| crystal | case | method | remark | average effective coordination number (ECN) of gadolinium atoms | average Gd–ligand distance in the first coordination shell [Å] | mean Gd Bader charge [e] | d_min(Gd–Gd) [Å] | smallest separation between gadolinium and a vacant oxygen site [Å] | average change in the vectors between bonded atoms far from any dopant [Å] |
|---|---|---|---|---|---|---|---|---|---|
| substrate-free Hf0.5Zr0.5O2 film with a thickness of 6 cation layers, cut parallel to the (010) plane of the polar Pca21 crystal | polar axis c, Hf and Zr in alternate planes, 2×1 cell, bare, doped with 2 Gd for Hf and 1 O vacancy per 53 Å² cell, dopants in the outermost cation layer | r2SCAN+rVV10 | not checked against measurements | 5.0 | 2.224 | 2.06 | 3.56 | 2.07 | 0.01 |